DFT results

Formula, System, Functional, Remark, Result
diamond (carbon), "sulfur substitutional neighboring a sulfur substitutional (S(C)–S(C)), charge +1, spin 1/2, about C2h symmetry, nucleus: C with 4 C at 1.54 to 1.58 Å, 2.62 Å from the atom with the most spin, mean of 4 alike", r2SCAN on HSE06 geometries, in a test radical the isotropic part was over 25% off the all-electron value, isotropic ¹³C hyperfine coupling a 7.65 MHz; axial ¹³C hyperfine coupling b (A∥ = a + 2b) 0.55 MHz
3C-silicon carbide, "aluminum dopant on a silicon site neighboring an aluminum dopant on a silicon site (Al(Si)–Al(Si)), 3C polytype, charge -1, spin 1/2, about C2v symmetry, nucleus: C with 4 Si at 1.88 to 1.90 Å, 6.17 Å from the atom with the most spin, mean of 2 alike", HSE06 hybrid DFT, -, isotropic ¹³C hyperfine coupling a 4.10 MHz; axial ¹³C hyperfine coupling b (A∥ = a + 2b) 2.52 MHz; net spin on the atom (in its Voronoi cell) 0.022 electrons; net s spin on the atom (in its PAW sphere) 0.001 electrons; net p spin on the atom (in its PAW sphere) 0.014 electrons